First-principles data

r2SCAN gives BeB2C2 in Pmmn a reflectance at 58.4 nm by TDDFT of 29.8 %, a reflectance at 30.4 nm by TDDFT of 1.16 %, a depth of absorption at 58.4 nm by TDDFT of 7.4 nm and a depth of absorption at 30.4 nm by TDDFT of 45.2 nm. r2SCAN predicts that LaNb3O8 in Amm2 has a reflectance at 58.4 nm by TDDFT of 5.6 %, a reflectance at 30.4 nm by TDDFT of 1.53 %, a depth of absorption at 58.4 nm by TDDFT of 9.4 nm and a depth of absorption at 30.4 nm by TDDFT of 11.6 nm. r2SCAN gives LiMnIr6 in Pmmm a reflectance at 58.4 nm by TDDFT of 26.1 %, a reflectance at 30.4 nm by TDDFT of 1.93 %, a depth of absorption at 58.4 nm by TDDFT of 4.2 nm and a depth of absorption at 30.4 nm by TDDFT of 14.3 nm. LDA predicts that Li5Si2B12 in P21/m has a reflectance at 58.4 nm by TDDFT of 9.2 %, a reflectance at 30.4 nm by TDDFT of 0.34 %, a depth of absorption at 58.4 nm by TDDFT of 20.3 nm and a depth of absorption at 30.4 nm by TDDFT of 89.5 nm.